Computed values

When perovskite-type SrZrO3 incorporating 1 Sc on the Zr sublattice and 1 H in the interstices per 8 formula units (stress-free P1 cell, most stable ordering found, pseudocubic frame with a ≤ b ≤ c, single-domain state at 0 K, strain held fixed) is calculated with GGA-PBEsol (remark: not checked against measurements; the cell is polar, so this may be a frozen ferroelectric's response), the large-signal εr (E ∥ c, ±1 MV/cm) is 38.6, the dielectric polarization induced by a c-axis bias of 1 MV/cm of the stiffer polarity is 3.32 μC/cm2, the electrostatic energy density stored under a c-axis field of 1 MV/cm in the stiffer sense is 1.66 J/cm³, the electric polarisation induced by a 1 MV/cm field in the more polarisable sense of the c axis is 3.34 μC/cm2 and the volumetric energy density stored on charging to 1 MV/cm along c with the softer bias polarity is 1.66 J/cm³.